With r²SCAN+rVV10, we obtain for Ru(EtCp)2 adsorbed on hydroxylated anatase TiO2(001), with 4.7 terminal OH per nm² (coverage 0.78 per nm², intact) (remark: the real surface's reconstruction is left out) a shortest Ru(adsorbate)-H(surface) bond length of 2.46 Å and a largest change in d(Ru–C) from the free to the adsorbed molecule of 0.017 Å.